ScZr2Ni [Cmcm]
functional: r²SCAN
calculated density: 5.97 g/cm3
energy relative to competing phases: 52 meV atom⁻¹
cohesion energy: 5.23 eV atom⁻¹
DOS at the Fermi level: 0.93 per eV per atom

V5Si3 [I4/mcm]
functional: r²SCAN
bulk modulus B: 203 GPa

triclinic Ba8F40Rh7Sc [P-1], (-121) surface
functional: r²SCAN
surface formation energy: 0.52 J/m^2

monoclinic Ca2Pd2Sn [C2/c]
functional: r²SCAN
mean atomic volume: 22.9 Å³ per atom